Simulation summary

Q: What does GGA-PBEsol give for a neutral vacancy on the Si sublattice (site 8 of 15) in trigonal ordered Sn0.0625Si0.9375 (P3m1, #156) (64-atom host supercell, Sn-rich regime) (remark: doubtful: the cells may differ in a second way, such as a distortion that only some of them made, so their differences needn't come from the stated change)?
A: The defect formation enthalpy ΔH_f is 3.16 eV.

Q: What does PET-OMat-S (machine-learned potential) give for a neutral Ru-on-P antisite in SrRu2P2 (I4/mmm) (25-atom cell, from the pure elements)?
A: The defect formation enthalpy ΔH_f is 3.39 eV.

Q: What does r²SCAN give for a neutral vacancy on the Pt sublattice in tetragonal PtVZr2 (P4/mmm, #123) (32-atom supercell, referenced to the pure elements) (remark: doubtful: the cells may be in different spin or electronic states, so their differences needn't come from the stated change)?
A: The defect formation enthalpy ΔH_f is 0.75 eV.

Task: estimate the mBEEF result for a neutral Cu-on-Ta antisite (14-fold site) in Ta4Cu3 (P6/mmm) (28-atom cell, Cu-rich) (remark: doubtful: it includes the strain energy of another functional's geometry).
Answer: defect formation enthalpy ΔH_f 1.14 eV

Task: estimate the r²SCAN result for a neutral vacancy on the Ga sublattice (5-fold site) in tetragonal Ga3ZnPt4La2 (P-4m2, #115) (30-atom supercell, referenced to the pure elements).
Answer: defect formation enthalpy ΔH_f 2.00 eV

Q: What does r²SCAN give for a neutral Ni-on-Co antisite (next to 5 Si and 3 Ti) in trigonal NiCo2TiSi5 (P3m1, #156) (36-atom supercell, referenced to the pure elements)?
A: The defect formation enthalpy ΔH_f is -0.16 eV.

Task: estimate the BEEF-vdW result for a neutral Cu-on-S antisite (next to 1 Cu and 3 Sc) in cubic CuSc5S8 (F-43m, #216) (28-atom supercell, referenced to the pure elements) (remark: doubtful: it includes the strain energy of another functional's geometry).
Answer: defect formation enthalpy ΔH_f 4.08 eV

Task: estimate the GGA-PBEsol result for a neutral Pd vacancy (8-fold site) in Pd2Te3 (R-3) (40-atom cell, Pd-rich) (remark: doubtful).
Answer: defect formation enthalpy ΔH_f 0.42 eV